Q: What does r2SCAN give for substitutional Mg on the Si site at a pure-edge threading dislocation (b = a) in silicon carbide [P6_3mc] (4H form, slip vector 1/3⟨11-20⟩ on (1-100), line sense along [0001], best core structure found by energy, defect repeat distance along the line 10.1 Å) (remark: not checked against measurements)?
A: The core-site defect level (+1/0) above bulk E_v is 0.72 eV, the core-site defect level (0/-1) above bulk E_v is 1.32 eV, the +1/0 charge-state transition energy in the bulk crystal, away from the dislocation, referenced to the bulk valence band edge is 0.07 eV, the 0/-1 charge-state transition energy in the bulk crystal, away from the dislocation, referenced to the bulk valence band edge is 0.45 eV and the -1/-2 charge-state transition energy in the bulk crystal, away from the dislocation, referenced to the bulk valence band edge is 0.84 eV.